formula  system  method  remark  d<sub>33</sub>,eff of a clamped film along the film normal [pm/V]
Zn-substituted polar orthorhombic Hf<sub>0.5</sub>Zr<sub>0.5</sub>O<sub>2</sub> with Zn on 3.12% of cation sites and 1.56% of the O sites vacant to compensate it  (111) film, 0% biaxial strain, Zr<sub>16</sub>Hf<sub>15</sub>ZnO<sub>63</sub> SQS cell, single domain, axis 1 = long axis, axis 3 ∥ P (fluorite reference)  PBEsol  not checked against measurements  -1.90
polar orthorhombic (Pca21) Hf0.5Zr0.5O2 with Y on 6.25% of the cation sites and compensating vacancies on 1.56% of the O sites  (111) film at +2% biaxial strain, one quasi-random Hf15Zr15Y2O63 cell, single domain, axis 1 the long one and 3 along the polarization as counted from fluorite  LDA  not checked against measurements  1.13
w-Al<sub>0.67</sub>Sc<sub>0.33</sub>N:Y with Y at 8.33% of cation sites  (0001) monodomain film, in-plane biaxial strain 0%, a single quasi-random Al<sub>28</sub>Sc<sub>16</sub>Y<sub>4</sub>N<sub>48</sub> configuration  LDA  the same calculation in r2SCAN+rVV10 missed its lab check  16.73
wurtzite AlN co-doped with Mg (25% of cation sites) and Ta (12.5% of cation sites)  (0001) monodomain film, in-plane biaxial strain 0%, a single quasi-random Al<sub>30</sub>Mg<sub>12</sub>Ta<sub>6</sub>N<sub>48</sub> configuration  PBEsol  the same calculation in r2SCAN+rVV10 missed its lab check  10.28
wurtzite AlN with Lu on 8.33% of the cation sites  (0001) film at +1% biaxial strain, one quasi-random Al44Lu4N48 cell, single domain  PBEsol  the same calculation in r2SCAN+rVV10 missed its lab check  7.27
Ca-substituted polar orthorhombic ZrO<sub>2</sub> with Ca on 3.12% of cation sites and 1.56% of the O sites vacant to compensate it  (001) film, +3% biaxial strain, Zr<sub>31</sub>CaO<sub>63</sub> SQS cell, single domain, axis 1 = long axis, axis 3 ∥ P (fluorite reference)  PBEsol  not checked against measurements  -8.38
polar orthorhombic (Pca21) HfO2  (101) film at -1% biaxial strain, single domain, axis 1 the long one and 3 along the polarization as counted from fluorite  r²SCAN+rVV10  not checked against measurements  -3.98
wz-AlN with Si and compensating vacancies on 6.25% and 2.08% of the cation lattice sites, respectively  (0001) monodomain film, in-plane biaxial strain -1%, a single quasi-random Al<sub>44</sub>Si<sub>3</sub>N<sub>48</sub> configuration  r²SCAN+rVV10  this method missed its lab check  3.33